Simulation summary

cubic WRu<sub>2</sub>In [Fm-3m]; WC; density of states N(E) averaged over approximately E<sub>F</sub> ± 0.2 eV: 1.193 states/eV per atom; mean magnitude of the group velocity on the Fermi surface: 2.138 10⁵ m/s